Computed values

HSE06 run on wolframite-type GaTaO4 finished: calculated min. direct gap = 5.41 eV, density ρ = 8.22 g/cm³, formation energy ΔE_cp relative to the most competing phases = 9 meV atom⁻¹
r²SCAN run on (100)-oriented cubic Hf3N4 surface [I-43d, no. 220] (remark: may be polar) finished: surface energy σ = 2.1 J/m²
r2SCAN+rVV10 run on Na8(O2)(OH)6 [P-1] finished: net magnetization = 0.0 μ_B/atom
HSE06 run on NaCaHO [P2_1/m, no. 11] finished: calculated electronic band gap = 5.1 eV